Simulation summary

Co3NiSi4 in P21, monoclinic, ε_biax = +1.5% in the (100) plane; PET-OMat-S (machine-learned potential); strain energy 5.326 meV per atom; average in-plane stress (tensile positive) 5.069 GPa
CoAgSnSb in Pmn21, orthorhombic; r2SCAN meta-GGA; density of electronic states g(E) within roughly 0.2 eV on either side of the Fermi level 0.394 states/eV per atom; spin polarization near E_F 9.56 %; largest atomic spin magnetic moment 1.290 μ_B